thermal ALD of Ru on Ru(10$\bar{1}$5) from alternating pulses of ruthenocene (RuCp2) and O$_{3}$, doses: 10 Pa for 2 s then 100 Pa for 10 s, with 5 s purges
functional: a mean-field microkinetic model on r²SCAN+rVV10//rev-vdW-DF2 (worse than guessing on published processes)
remark: this model missed its lab check; every site acts as a step edge in the model; the precursor already loosens a ligand as it lands; the model has no sink for the precursor's carbon, so any that stays limits growth; saturation is unsure, as dense layers rebuild the surface; the window has gaps
lowest temperature of the ALD window (scanned from 50 to 400 °C): 200 °C

thermal ALD of Rh on Rh(111) from Rh(CH2CHCH2)(CO)2, then H2O2, doses: 10 Pa for 2 s then 100 Pa for 10 s, with 5 s purges
functional: a mean-field microkinetic model on optB88-vdW//rev-vdW-DF2 (worse than guessing on published processes)
remark: this model missed its lab check; depends on steps whose barriers are unknown; the model has no sink for the precursor's carbon, so any that stays limits growth
lowest temperature of the ALD window (scanned from 50 to 400 °C): 200 °C